Simulation summary

| crystal | symmetry | system | method | remark | result |
|---|---|---|---|---|---|
| Sc adatom on free-standing 1L 1H-WSe2 with a V_W + 3V_Se defect complex of adjacent sites, cut from the upper face | - | in its adsorbed configuration, reached from the upper face | r2SCAN+rVV10 | - | Bader charge of Sc 1.54 e; Hirshfeld spin population of Sc, N↑ − N↓ 0.10 μB; total magnetic moment 1 μB; shortest Sc–Se interatomic distance 2.58 Å; shortest Sc–W interatomic distance 2.86 Å |
| (101) surface of α-cristobalite SiO2 with a single-silanol density of 4.9 nm⁻² | - | Sb atom (in C2H5OSb; bonded to O, and to O of the surface) of the adsorbed product of the step O-Sb(OEt)2* + H → O-Sb(OEt)* + EtOH (earlier: Sb(OEt)3 binds at O-H and loses OEt as EtOH), 0.61 nm⁻² coverage | r2SCAN on r2SCAN+rVV10 geometries | the product may have lower forms; less sure, as electrons probably drifted into a level that the hole pulls down | Bader charge of Sb with the core hole (hole charge included) 1.76 e; spin magnetic moment localised on the antimony site with the core-level vacancy present 0.42 μB; Bader electron gain ΔN of the adsorbate in response to core ionization (overestimates the transferred charge) 0.25 |
| Mg substituting for Si at the (131) twin boundary in C54 TiSi2 | - | 1.37 solute atoms per nm², with a the shortest axis and c the longest | r²SCAN | - | minimum Mg–Si separation 2.62 Å; minimum Mg–Ti separation 2.80 Å; QTAIM (Bader) atomic charge of the Mg solute 1.55 e; extra boundary-normal displacement of the grains compared with the clean boundary (positive = expansion) 0.10 Å |
| wurtzite GaN | - | gallium-site lithium adjacent to gallium-site zinc, charge -1, spin 1, about Cs symmetry, nucleus: Ga with 4 N at 1.90 to 1.95 Å, 1.95 Å from the atom with the most spin, mean of 2 alike | r2SCAN on HSE06 geometries | - | ⁶⁹Ga nuclear quadrupole coupling eQV_zz/h 16.5 MHz; net unpaired spin inside the atomic Voronoi polyhedron -0.007 electrons |
| OH,H-passivated GaAs(110) (1 OH per outermost Ga, 1 H per outermost As) | - | recoil ejection of OH from the surface, OH with 1 O-Ga bond to the surface given a translational kick straight out along the normal, its O starting 0.49 Å under the highest atom, in a 1.35 nm² cell at 0 K | r²SCAN | on a coarse k-mesh that may miss the band edges | calculated bandgap (E_g) of the slab model before recoil momentum is imparted 2.63 eV |
| zinc-blende SiGe | F-43m | P on Ge's site next to interstitial O, an ordered alloy, charge -1, C2v symmetry, local vibrational mode: the 8th highest of 8, in a phonon gap | r²SCAN | its lab check passed, but had no case like this | change in harmonic vibrational frequency upon ¹⁸O labeling of the ¹⁶O atom of the defect -4.1 1/cm |
| pristine palladium (111) substrate | - | In atom (in CH3In; bonded to C, and to 3 Pd of the surface) of reacted InMe3 (split into CH3In (on Pd) and 2 × CH3 (on Pd)), 0.95 nm⁻² coverage | r2SCAN on r2SCAN+rVV10 geometries | other products may be lower | Bader charge on In in the ground state 0.93 e; Bader charge of In with the core hole (hole charge included) 1.00 e; Bader electron gain ΔN of the adsorbate in response to core ionization (overestimates the transferred charge) 0.94 |
| hexagonal La2O3 | P-3m1 | Ge on La's site next to N on O's site, charge +1, spin 1/2, on the O site with 4 La at a mean 2.39 Å, about C1 symmetry, nucleus: La with 6 O at 2.35 to 2.75 Å and 1 N at 2.61 Å, 2.61 Å from the atom with the most spin | DD-PBE0 on HSE06 geometries | this charge is never the stable one | net unpaired spin inside the atomic Voronoi polyhedron 0.002 electrons |
| bare bixbyite In2O3(111) | - | F atom (in F5Mo; bonded to Mo, and to In of the surface; F-Mo 1.93 Å, F-surface In 2.30 Å; one of 2 alike) of reacted MoF6 (split into F5MoO (with O from the slab, on In) and F (on In)), coverage 0.56 per nm² | r2SCAN on r2SCAN+rVV10 geometries | other products may be lower | Bader charge on F in the ground state -0.67 e |
| monoclinic Ga2O3 | - | gallium-site beryllium, charge +1, spin 1, on the Ga site with 4 O at a mean 1.84 Å, about C1 symmetry, nucleus: Ga with 4 O at 1.81 to 1.93 Å, 3.37 Å from the atom with the most spin | r2SCAN on HSE06 geometries | a lower, rearranged state exists; the isotropic part lacks core polarization; in a test radical the isotropic part was over 25% off the all-electron value | Fermi contact term for ⁶⁹Ga -33.9 MHz; anisotropic part (A∥ − a_iso)/2 of the ⁶⁹Ga hyperfine interaction -0.63 MHz |
| zincblende InP | - | indium-site antimony, spin state with total moment 1 μB for defect charge +1 and 0 μB for defect charge 0 | HISS | such values missed their lab check | vertical transition energy for radiative electron capture, initial charge state +1 0.12 eV; optical ionization energy (vertical) for electron detrapping from charge 0 0.54 eV; E_em for hole capture at q = 0 (vertical, if radiative) 1.19 eV; vertical hole photoionization energy of the defect in charge state +1 1.61 eV |
| HfO2 in the monoclinic P21/c phase with La on 12.5% of the cation sites, charge-compensating O vacancies on 3.12% of the O sites and the dopants clustered together on neighbouring sites | - | variable-cell relaxation to zero stress, Hf28La4O62 supercell | HSE06 on r2SCAN+rVV10 geometries | not checked against measurements; the polar phase is strongly distorted | energy above the polar orthorhombic phase (Pca2_1) -25.5 meV per formula unit |
| monoclinic HfO2 | - | hafnium-site indium adjacent to a copper interstitial, most stable configuration of each charge state | DD-r2SCAN | not checked against measurements | defect relaxation volume for q = 0 8.2 Å3; slope of the defect formation energy versus biaxial strain in the (001) plane (tensile positive) for charge state 0 -140 meV/%; strain derivative of the defect formation energy under uniaxial tension along [100], charge state 0 -61 meV/% |
| (CH3)2NNH2 adsorbed on Ru(0001) precovered with 9.8 CO per nm² | - | 1.02 nm² cell | RPBE//rev-vdW-DF2 | the same calculation in rev-vdW-DF2 missed its lab check on clean surfaces; the layer rearranges into a higher form than its reference, and a lower one may exist | binding energy to the surface (negative if bound) 0.85 eV; change in adsorption energy relative to the clean surface (positive = weaker binding) 1.34 eV |
| amorphous Al2O3 sandwiched between TaN(001) electrodes with 4.8 additional O atoms/nm² | - | O atom (bonded to 1 Si at 1.69 Å, 1 Al at 1.84 Å and 1 Ta at 2.23 Å; bonded to the added Si; 2.1 Å into the amorphous Al2O3 from the electrode's outer plane) at Si on Al's site (2.9 Å into the amorphous Al2O3 from the electrode's outer plane) in a stack | LAK ΔSCF on r2SCAN geometries | atoms' shifts narrowly missed their lab check; one small model of the interface; the stack has a lower, rebuilt form; the oxide's binding energies are probably too high | Fermi-level-referenced O 1s binding energy (calibrated with one measured line) 532.71 eV |
| H/Ge(111) at a coverage of one H on every top-layer Ge atom | - | etch step (*Ge)GeF3 + HF(g) + NH3(g) → *GeH + GeF4(g) + NH3(g) (HF breaking the last Ge-Ge back bond, with NH3 as the proton's relay; once the site has reacted with 2 HF), A_cell = 1.25 nm² | HSE06-D3(BJ)//r2SCAN+rVV10 with a ωB97M-V cluster correction | not checked against measurements | total adsorption energy of the two co-adsorbed reactants (negative for exothermic adsorption) -1.01 eV |
| BH3(a) → BH2(a) + H(a) on the Mo(321) surface with a preadsorbed bromine density of 7.2 atoms/nm² | - | slab cell with a surface area of 1.11 nm² | optB88-vdW//rev-vdW-DF2 | the same calculation in rev-vdW-DF2 missed its lab check on clean surfaces' barriers; any barrier to entering the layer is left out | apparent activation energy relative to the gas-phase reactant -2.12 eV |
| perovskite SrHfO3 with 2 Gd for Sr and 1 Sr vacancy in 8 formula units | - | lowest arrangement found, stress-free, space group Pm, pseudocubic axes a ≤ b ≤ c, single domain at 0 K and fixed strain | LDA | not checked against measurements | large-signal ε_r (E ∥ a, ±1 MV/cm) 25.4; electric-field-induced polarisation at 1 MV/cm along the stiffer of the ±a directions 2.15 μC/cm²; volumetric energy density on charging to 1 MV cm⁻¹ in the dielectrically stiffer sense along a 1.07 J/cm³; polarization change ΔP along a under 1 MV/cm applied in the dielectrically softer sense 2.17 μC/cm²; volumetric energy density on charging to 1 MV cm⁻¹ in the dielectrically softer sense along a 1.09 J/cm³ |
| cubic diamond (C) | - | substitutional magnesium adjacent to substitutional tin, charge +2, spin 1, about C3v symmetry, nucleus: C with 4 C at 1.52 to 1.55 Å, 2.37 Å from the atom with the most spin, mean of 6 alike | r2SCAN on HSE06 geometries | probably depends on the cell's size | net unpaired spin inside the atomic Voronoi polyhedron 0.023 electrons |
| amorphous indium-gallium oxide (1:2 In:Ga) | - | O atom (bonded to 2 In and 1 Ga; 2.63 Å from the defect) at interstitial H (charge -1; as H on metal; nearest metals Ga at 1.8 Å, In at 2.0 Å, In at 2.1 Å, Ga at 3.0 Å and Ga at 3.6 Å) | r²SCAN | not checked against measurements; a learned potential made the glass; usually not the lowest form at this charge; without the cell's charged background, about 0.2 eV higher per unit of positive charge; with the core hole its sign may differ | O 1s BE shift (initial state only) vs. mean O BE of the defect-free film -0.40 eV; initial-state ΔBE(O 1s) vs. the same atom without the defect -0.26 eV |
| cleavage of fluorine from surface-bound Al(CH3)F2, with Al(CH3)F and F both staying adsorbed, on Ni2Al3(10-11) terminated by aluminum | - | - | optB88-vdW//rev-vdW-DF2 | the same calculation in rev-vdW-DF2 missed its lab check | transition-state energy relative to the adsorbed reactant 0.53 eV; apparent activation energy relative to the gas-phase reactant -1.90 eV |
| pristine iridium (111) substrate | - | Si atom (bonded to 3 H, and to Ir of the surface) of intact adsorbed SiH3, 0.98 nm⁻² coverage | r2SCAN ΔSCF on r2SCAN+rVV10 geometries | its lab check passed, but had no case like this; at best metastable, as a reacted form is lower | Si 2p3/2 BE (vs. E_F, one-point calibration to experiment) 98.79 eV |
| low-density a-InGaZnO4 model with ρ = 5.24 g·cm⁻³ | - | Zn atom (bonded to 5 O; 3.82 Å from the defect) at an O vacancy with one H 3.9 Å away (charge -1; as H on metal; the missing O was bonded to 2 In and 1 Ga; the metals nearest to the vacant site are In at 1.6 Å, In at 2.0 Å, In at 2.9 Å, In at 3.5 Å and Ga at 3.5 Å) | HSE06 on r2SCAN geometries | such values missed their lab check; a learned potential made the glass; metals trap two of the electrons, and in HSE06 such forms are almost never as stable as charge +1 | C_Q(⁶⁷Zn) 8.9 MHz |
| rutile GeO2 | - | germanium-site gallium adjacent to germanium-site silicon, charge 0, spin 1/2, about Cs symmetry, nucleus: Ge with 6 O at 1.88 to 1.93 Å, 4.29 Å from the atom with the most spin | DD-PBE0 on HSE06 geometries | the isotropic part lacks core polarization | isotropic component of the germanium-73 hyperfine tensor 0.97 MHz; ⁷³Ge anisotropic hf coupling A_aniso (A∥ = A_iso + 2A_aniso) 0.01 MHz |
| bare MgO(100) surface | - | N atom (bonded to 2 C and Hf, and to Mg of the surface; one of 3 alike) of intact adsorbed Hf(NEtMe)4, 0.71 nm⁻² coverage | r2SCAN ΔSCF on r2SCAN+rVV10 geometries | its lab check passed, but had no case like this | E_B(N 1s) (adsorbate-free surface E_vac = 0, calibrated to one experimental line) 402.30 eV |
| β-Si3N4(0001) with 6.0 NH2 and 6.0 NH per nm² | - | reaction N-H* + SiMe2(NMe2)2 → N-SiMe2(NMe2)* + HNMe2 (first ligand exchange), 1.50 nm² cell | RPBE//r2SCAN+rVV10 | r2SCAN+rVV10 missed its lab check on barriers | E_a, largest rise from a local minimum to a saddle point 2.44 eV; reverse activation energy, taken as the largest rise from a minimum to a saddle point 2.19 eV |
| sapphire (Al2O3) | - | aluminum-site germanium adjacent to aluminum-site zirconium, charge -1, spin 1/2, about C3 symmetry, nucleus: Al with 6 O at 1.85 to 1.98 Å, 4.75 Å from the atom with the most spin, mean of 3 alike | r2SCAN on HSE06 geometries | the isotropic part lacks core polarization | ²⁷Al Fermi contact coupling A_iso 4.94 MHz; axial part b of the aluminum-27 hyperfine interaction (A∥ = A_iso + 2b) 0.33 MHz |
| the reaction Ti(N(CH3)2)2Cl2* → Ti(N(CH3)2)2Cl* + Cl* on Al-terminated γ-TiAl(110) precovered with 5.8 C2H5 per nm² | - | 1.37 nm² cell | r2SCAN+rVV10//rev-vdW-DF2 | the same calculation in rev-vdW-DF2 missed its lab check on clean surfaces' barriers; the surface itself rearranges; the barrier may be too high, as the path starts above the reactants' lowest state; the energy of spin polarization is rev-vdW-DF2's; the program warned about an electronic state; the layer rearranges into a higher form than its reference, and a lower one may exist; may include a further rebuilding of the surface; the slab's lower magnetic state isn't used | transition-state energy relative to the adsorbed reactant 1.06 eV |
| gaseous SiF(OH)2 | - | name: fluorodihydroxosilicon | binary-encounter-Bethe (BEB) theory on G0W0 levels//ωB97X-D3(BJ) | not checked against measurements | total ionization cross section at an incident electron energy of 70 eV 7.51 Å²; total ionization cross section at an incident electron energy of 100 eV 7.70 Å²; total ionization cross section at an incident electron energy of 200 eV 6.61 Å²; total ionization cross section at an incident electron energy of 500 eV 4.14 Å²; total ionization cross section at an incident electron energy of 1000 eV 2.58 Å² |
| amorphous indium-zinc oxide (2:1 In:Zn) | - | O atom (bonded to 3 In and 1 Zn; 3.80 Å from the defect) at an O vacancy with one H 2.5 Å away (charge -1; as H on metal; the missing O was bonded to 4 In; the metals nearest to the vacant site are In at 1.6 Å, In at 1.9 Å, In at 2.4 Å, In at 2.6 Å and Zn at 3.6 Å) | LAK on r2SCAN geometries | such values missed their lab check; a learned potential made the glass; it may ionize in a larger cell; metals trap two of the electrons, and in HSE06 such forms are almost never as stable as charge +1; the sign means little, as η is near 1 | ¹⁷O quadrupolar coupling constant C_Q -2.45 MHz |
| amorphous In-Ga-Zn-O (In:Ga:Zn = 10:1:1) | - | O atom (bonded to 4 In; 3.29 Å from the defect) at an O vacancy with one H 3.6 Å away (charge -1; as H on metal; the missing O was bonded to 3 In and 1 Zn; the metals nearest to the vacant site are In at 1.7 Å, In at 2.0 Å, In at 2.3 Å, In at 3.5 Å and In at 3.9 Å) | LAK on r2SCAN geometries | such values missed their lab check; a learned potential made the glass; it may ionize in a larger cell; metals trap two of the electrons, and in HSE06 such forms are almost never as stable as charge +1 | ¹⁷O quadrupolar coupling constant C_Q -2.34 MHz |
| zircon-type HfSiO4 | - | hafnium-site vanadium, charge +1, atom: Hf with 8 O at 2.11 to 2.37 Å, 3.6 Å from the defect | r2SCAN ΔSCF | such values missed their lab check, which had only other elements; the frozen core may make Hf's shifts 10 to 20% too large | Hf 4f core-level shift relative to the perfect crystal 0.24 eV; initial-state Hf 4f binding-energy shift with respect to the pristine crystal 0.27 eV; final-state contribution to the Hf 4f core-level shift relative to the perfect crystal -0.03 eV |